Simulation summary

Task: estimate the r²SCAN result for interstitial hydrogen near the interface of SiO₂ with Si₀.₇₅Ge₀.₂₅(110) pseudomorphically strained to Si (Si₀.₇₅Ge₀.₂₅ side of interface 2 at 9.4 Å, 1 Ge + 1 Si bonded (q = +1) and 1 Si bonded (q = -1)) (remark: one site in one model; a metastable level in HSE06; includes a wider rearrangement of the stack; its depth differs with its charge; the same calculation in HSE06 missed its lab check).
Answer: thermodynamic charge-state transition energy (0/-1) from the valence band top of Si₀.₇₅Ge₀.₂₅ 0.17 eV